intermediate in the aqueous cleavage of the Si-N bond of Si(SiH3)3-NHSiH3 (a cluster model of silicon-rich nitride) by HF2⁻, 3 further explicit waters, etchant at 1 mol/L, associative path; at this point: adduct / B3LYP-D4/C-PCM / Si-N bond distance (bond to the leaving group) 2.242 Å / Si–F distance to the incoming group 1.765 Å / new bond–leaving group bond angle 179 degrees
the fifth transition state in the aqueous cleavage of the Si-N bond of Si(NH2)2(OH)-NHSiH3 (a cluster model of silicon nitride) by OH⁻, 6 further explicit waters, etchant at 1 mol/L, associative path; at this point: Si-N breaks and H transfer / B3LYP-D4/C-PCM / Si-N bond distance (bond to the leaving group) 2.434 Å / imag. freq. (abs. value) 161 cm⁻¹
intermediate in the aqueous cleavage of the Si-N bond of Si(NH2)2(OH)-NH2 (a cluster model of silicon nitride) by F⁻ with NH4⁺, 3 further explicit waters, etchant at 1 mol/L, its parts already together, associative path; at this point: adduct / B3LYP-D4/C-PCM / Si-N bond distance (bond to the leaving group) 2.022 Å / Si–F distance to the incoming group 1.709 Å / new bond–leaving group bond angle 179 degrees
the first transition state in the aqueous cleavage of the Si-N bond of Si(CH3)2(NH2)-NHSiH3 (a cluster model of SiCN) by two HF, 3 further explicit waters, etchant at 1 mol/L, its parts already together, associative path; at this point: Si-F forms and H transfer / B3LYP-D4/C-PCM / Si-N bond distance (bond to the leaving group) 1.748 Å / imag. freq. (abs. value) 121 cm⁻¹ / forming Si–F bond distance 2.362 Å / forming bond–leaving group bond angle 80 degrees
the first intermediate in the aqueous cleavage of the Si-N bond of Si(OH)3-NHSiH3 (a cluster model of silicon nitride) by OH⁻, 2 further explicit waters, etchant at 1 mol/L, associative path; at this point: adduct / B3LYP-D4/C-PCM / Si-N bond distance (bond to the leaving group) 1.745 Å
the first transition state in the aqueous cleavage of the Si-N bond of SiF3-N(CH3)2 (a cluster model of SiCN) by water (helped by H3PO4), 3 further explicit waters, etchant at 1 mol/L, associative path; at this point: Si-O forms and H transfer / B3LYP-D4/C-PCM / Si-N bond distance (bond to the leaving group) 1.745 Å / imag. freq. (abs. value) 880 cm⁻¹ / forming Si–O bond distance 2.836 Å / forming bond–leaving group bond angle 79 degrees
second transition state in the aqueous cleavage of the Si-N bond of Si(NHSiH3)2(NH2)-NH2 (a cluster model of silicon nitride) by F⁻ with NH4⁺, 3 further explicit waters, etchant at 1 mol/L, its parts already together, associative path; at this point: Si-N breaks / B3LYP-D4/C-PCM / Si-N bond distance (bond to the leaving group) 2.730 Å / imag. freq. (abs. value) 93 cm⁻¹
the fourth intermediate in the aqueous cleavage of the Si-N bond of Si(NH2)2(OH)-NHSiH3 (a cluster model of silicon nitride) by H3PO4, 4 further explicit waters, etchant at 1 mol/L, associative path; at this point: adduct / B3LYP-D4/C-PCM / Si-N bond distance (bond to the leaving group) 1.818 Å
the second transition state in the aqueous cleavage of the Si-N bond of SiF3-NHSi(CH3)3 (a cluster model of SiCN) by water (helped by H3PO4), 3 further explicit waters, etchant at 1 mol/L, associative path; at this point: H transfer / B3LYP-D4/C-PCM / Si-N bond distance (bond to the leaving group) 1.765 Å / imag. freq. (abs. value) 686 cm⁻¹
initial intermediate in the scission of the Si-N bond of SiF₃-NHSiH₃, a molecular model of silicon nitride, by H₃PO₄(aq), 2 further explicit waters, etchant at 1 mol/L, associative path; at this point: adduct / B3LYP-D4/C-PCM / Si-N bond distance (bond to the leaving group) 1.703 Å / Si–O distance to the incoming group 1.846 Å / new bond–leaving group bond angle 88 degrees
product complex of the gas-phase ligand exchange Nb((CH3)3CN)(N(CH3)2)3 + Si2H6 → NbH((CH3)3CN)(N(CH3)2)2 + CH3N(CH3)SiH2SiH3, 2S+1 = 1 / ωB97X-D3(BJ) / r_Si–N (bond formed during the reaction) 1.80 Å / MBO(Si–N) for the bond formed during the reaction 0.85
the first intermediate in the aqueous cleavage of the Si-N bond of Si(NH2)3-NH2 (a cluster model of silicon nitride) by OH⁻, 1 further explicit water, etchant at 1 mol/L, associative path; at this point: adduct / B3LYP-D4/C-PCM / Si-N bond distance (bond to the leaving group) 1.771 Å / Si–O distance to the incoming group 1.829 Å / new bond–leaving group bond angle 90 degrees